Calculated properties

r2SCAN run on HfTiMoC3 [R-3m] finished: formation enthalpy = -0.68 eV per atom
r2SCAN run on Ta5Ti3Ca6N14 [#164] finished: polarization contrast in reflectance at 555 nm = 8 points
HSE06 run on Be3SiS5 [#20] finished: computed band gap E_g = 3.79 eV
Boltzmann equation in the hybrid HSE06 run on Sn2In4Cd2AsP7 [#8], temperature: 300 finished: direction-averaged lattice thermal conductivity κ_lat at 300 K from the HSE06 phonon BTE = 25.08 W/m-K, lowest principal lattice thermal conductivity (LTC) at 300 K from an HSE06 phonon BTE calculation = 24.27 W/m-K, lattice thermal conductivity anisotropy ratio κ_max/κ_min at 300 K (BTE, HSE06) = 1.10, average phonon broadening relative to mode frequency at 300 K from the BTE with the HSE06 hybrid functional = 0.49 %, HSE06 BTE fraction of phonon thermal conductivity arising from intermode tunneling at 300 K = 0.35 %
AMSET without the carriers' screening of phonons (r2SCAN's bands fitted to HSE06's, with spin-orbit coupling) run on GaCdSbS [#31], temperature: 900, bands: hse06, carriers: electrons, doping: 19 finished: AMSET-calculated electron mobility μ_e at 900 K = 202 cm²/(V s), second-best-axis μ_n at 900 K computed with AMSET = 210 cm²/(V s), ratio of POP to total scattering rate for electrons in the pristine crystal at T = 900 K = 94 %, 1/τ_POP (electrons, pure crystal, 900 K) = 59.5 per ps, μ_e (n = 10¹⁹ cm⁻³, 900 K, AMSET) = 141 cm²/(V s), electrical conductivity σ calculated with AMSET for 10¹⁹ cm⁻³ electron doping at 900 K = 225 S/cm
r2SCAN+D4 run on mitrofanovite Pt3Te4 [#166] finished: ρ_calc = 10.92 g/cc, E_compound − E_competing phases = -6 meV atom⁻¹, density of states at the Fermi energy = 0.29 per eV per atom
HSE06 run on Mg3Sb2 [#12] finished: computed band gap E_g = 0.98 eV; vs experimental value: Mg3Sb2 (P-3m1): band gap = 0.8 eV
the Boltzmann equation for a metal (r2SCAN, scaled by Ziman's formula, with PBEsol's spin-orbit correction) run on Bi2Y2Te [#129], spin-orbit: if heavy finished: ρ_ph(77 K) from Ziman's formula (r2SCAN, with any SOC correction) = 7.37 μΩ-cm
HSE06 run on AgMg4V3O12 [I-42d], temperature: 300 finished: HSE06 lattice thermal conductivity κ_lat in the c direction at 300 K from the phonon Boltzmann equation = 2.10 W/m-K
HSE06 run on Al4Cu4Si7P12Se4 [#81] finished: V/N = 19.4 Å³/atom
r2SCAN run on Ni3CuO7 [#2] finished: formation enthalpy = -0.86 eV per atom
r2SCAN+rVV10 run on SF7B (211) surface [#62] finished: surface formation energy = 0.04 J/m2
r2SCAN+rVV10 run on rock-salt PbPo finished: net spin moment = 0.00 μ_B/atom
r2SCAN run on Ga2CuCo8Ta9Ge7 [#119] finished: V/N = 15.3 Å³/atom
r2SCAN run on MnHg2In4Sn2 [C2/m] finished: shear modulus of elasticity = 8 GPa, Young's modulus = 22 GPa
r2SCAN+rVV10 run on In2Cd3Se6 [#164] finished: ρ_calc = 5.53 g/cc, E_compound − E_competing phases = 112 meV atom⁻¹, cohesive energy per atom = 2.92 eV per atom, density of states at the Fermi energy = 0.26 per eV per atom
Boltzmann equation in r2SCAN run on Sr3Ge2O7 [#139], temperature: 300 finished: Tr(κ_L)/3 (r2SCAN, T = 300 K) = 7.8 W/m-K, smallest principal value of the lattice thermal conductivity tensor at 300 K from the Boltzmann transport equation with r²SCAN = 5.15 W/m-K, anisotropy factor κ_lat(max)/κ_lat(min) at T = 300 K from the BTE with the r2SCAN meta-GGA = 1.76, mean phonon Γ/ω at 300 K (r2SCAN BTE) = 2.50 %, coherence fraction κ_C/(κ_P + κ_C) at 300 K from r2SCAN BTE calculations = 7.00 %
r2SCAN+rVV10 run on Sc3P2Te [#164] finished: net spin moment = 0.00 μ_B/atom
r2SCAN+rVV10 run on IrGeAs [#31] finished: bulk modulus B = 173 GPa
r2SCAN+U+rVV10 with independent particles and r2SCAN+U+rVV10's gap, where absorption reaches 1 per μm run on CuLuO3 [#2] (remark: by direct transitions alone, 0.23 eV above the indirect gap) finished: photon energy at α = 1 × 10⁴ cm⁻¹ = 0.60 eV
r2SCAN, for the best-conducting or the mean polarisation run on MgLi2B3 [#194] finished: ħω_p of the lowest plasmon (most conductive polarisation or polarisation average) = 7.10 eV
Boltzmann equation in r2SCAN run on PdBaO3 [#185], temperature: 300 finished: mode-averaged phonon linewidth normalized by frequency at 300 K with the r2SCAN meta-GGA = 1.4 %, coherence fraction κ_C/(κ_P + κ_C) at 300 K from r2SCAN BTE calculations = 3.64 %
HSE06 run on In2S3 [#141] finished: computed band gap E_g = 1.90 eV; vs experimental value: band gap = 2.1 eV (β, indirect)
r2SCAN run on MgPdAs [I4/mmm] finished: shear modulus of elasticity = 22 GPa, Young's modulus = 62 GPa